amorphous Zr41Si11N48 with one added Si atom, relaxed from the largest voids, mean over sites; RPBE on r2SCAN geometries (remark: not checked against measurements; a learned potential made the glass; the glass settled further at some sites); solution energy referenced to bulk Si: 0.52 eV
an extra Ni atom in organosilicate glass (SiCOH) with CH2 as a quarter of its bridges, charge +1, Fermi level at mid-gap, mean over cells' lowest sites; DFT (r2SCAN) (remark: not checked against measurements; the glass is a bond-switching model); solution energy referenced to bulk Ni: 2.94 eV; solution energy referenced to the isolated Ni atom: -1.65 eV
Ni2Si (space group Pnma, #62), Cl_i, most stable site, Cl next to 4 Ni and 2 Si, Cl taken from HCl with release of H2; RPBE on rescaled r2SCAN geometries (remark: not checked against measurements; the small cell strains the interstitial, raising its energy); solution energy without ZPE correction: 6.71 eV; impurity solution energy after r2SCAN zero-point correction: 6.71 eV
TaC (space group Fm-3m, #225), Be_Ta, rich limits set by the pure elements or spontaneous vacancies, ignoring other compounds; optB86b-vdW on r2SCAN geometries (remark: not checked against measurements); dissolution energy of Be from bulk Be (Ta-rich): 2.04 eV; dissolution energy of Be from bulk Be (C-rich): 1.45 eV
ZrB2 (space group P6/mmm, #191), Cd_B; RPBE on r2SCAN geometries (remark: not checked against measurements; may not be converged with the cell's size); solution energy of Cd relative to bulk Cd and bulk B: 6.42 eV
MoP (space group P-6m2), interstitial Cl, most stable site, Cl next to 3 Mo and 6 P, Cl taken from Cl2 gas; RPBE on rescaled r2SCAN geometries (remark: not checked against measurements); solution energy without ZPE correction: 6.62 eV; impurity solution energy after r2SCAN zero-point correction: 6.68 eV
Ni3Si (space group Pm-3m, #221), Y_Ni, rich limits set by the pure elements or spontaneous vacancies, ignoring other compounds; DFT (r2SCAN) (remark: not checked against measurements); dissolution energy of Y from bulk Y (Ni-rich): 2.50 eV; dissolution energy of Y from bulk Y (Si-rich): 1.92 eV
TiTaN2 (space group I41/amd, #141), O_i, most stable site, O next to 2 Ti and 2 Ta and 4 N, O taken from H2O with release of H2; r2SCAN+rVV10 on rescaled r2SCAN geometries (remark: not checked against measurements; the real crystal is probably full of vacancies, unlike this ideal one); solution energy without ZPE correction: 3.18 eV; impurity solution energy after r2SCAN zero-point correction: 3.00 eV
Ta2AlC (space group P63/mmc), K on Al's site; RPBE on r2SCAN geometries (remark: not checked against measurements); solution energy of K relative to bulk K and bulk Al: 5.83 eV
an extra Ru atom in amorphous CaMgSi2O6, charge +4, Fermi level at mid-gap, mean over cells' lowest sites; r2SCAN+rVV10 on r2SCAN geometries (remark: not checked against measurements; a learned potential made the glass); solution energy referenced to bulk Ru: 5.90 eV; solution energy referenced to the isolated Ru atom: -0.77 eV
TiN (space group Fm-3m, #225), Rh_N, rich limits set by the pure elements or spontaneous vacancies, ignoring other compounds; RPBE on r2SCAN geometries (remark: not checked against measurements); dissolution energy of Rh from bulk Rh (Ti-rich): 3.98 eV; dissolution energy of Rh from bulk Rh (N-rich): 5.74 eV
a-Y2Si2O7, one Kr atom, at one cell's lowest site, centred 2.5 Å from the nearest atom of the undisturbed glass, closest contact Kr to O 2.76 Å; r2SCAN on r2SCAN+rVV10 geometries (remark: not checked against measurements; a learned potential made the glass); gas insertion energy E_ins (w.r.t. the free gas, negative for binding): 1.10 eV